Simulation summary

r2SCAN gives Rb3YAc2O6 (space group C2/m) an average Bader charge of Rb of 0.80 e, an average Bader charge of Y of 2.18 e, an average Bader charge of Ac of 2.17 e and an average Bader charge of O of -1.49 e.
r2SCAN+rVV10 predicts that Cs2KUTe4 (space group P2/m, No. 10) has an average Bader charge of Cs of 0.76 e, an average Bader charge of K of 0.78 e, an average Bader charge of U of 1.79 e and an average Bader charge of Te of -1.02 e.
r2SCAN gives Ca2In3Ga (space group Pmm2, No. 25) an ε″ (interband, 3 eV) of 12 and an ε″ (interband, 5 eV) of 4.5.
r2SCAN shifted to the HSE06 gap predicts that Ag6TeS2 (space group C2/c) has a RI at 589 nm (almost normal to the bc plane) of 3.80, a n(589 nm) at 5° from c of 4.01 and a b-axis refractive index at 589 nm of 4.20.
r2SCAN+rVV10 gives CeCl2F2 (space group Cmmm) an atomic volume of 19.9 Å^3/atom.
r2SCAN+U gives Rb2NpO2Br4 (space group C2/m) an E_f of -2.10 eV per atom.
r2SCAN gives Ti4BiSb (space group I4mm, No. 107) an ε″ (interband, 0.5 eV) of 49, an ε″ (interband, 0.75 eV) of 48, an ε″ (interband, 1 eV) of 38, an ε″ (interband, 1.25 eV) of 29, an ε″ (interband, 1.5 eV) of 22 and an ε″ (interband, 2 eV) of 15.
r2SCAN predicts that Pd12SiBi3 (space group P4/mmm, No. 123) has a shortest Pd–Pd distance of 2.66 angstrom, a shortest Pd–Si distance of 2.66 angstrom and a shortest Pd–Bi distance of 2.87 angstrom.